DFT results

## monoclinic BaAgCdCl6 in C2
r2SCAN+rVV10 results
cadmium electric field gradient (Vzz): -4.96 ×10²¹ V/m²
asymmetry parameter η of the Cd EFG tensor: 0.88

## Pd3CuZn2 in P4/mmm
r²SCAN results
magnitude of the Zn quadrupole coupling constant: 2.58 MHz
highest Zn NQR frequency: 0.774 MHz